bixbyite indium oxide, point defect S_O, charge +3, spin 1/2, about C1 symmetry, nucleus: In with 4 O at 2.04 to 2.11 Å and 1 S at 2.51 Å, 2.51 Å from the atom with the most spin
functional: DFT-HSE06
remark: this charge is never the stable one; the isotropic part lacks core polarization
principal ¹¹⁵In hyperfine value (smallest in size): -70.1 MHz
principal ¹¹⁵In hyperfine value (middle in size): -113 MHz
principal ¹¹⁵In hyperfine value (largest in size): -115 MHz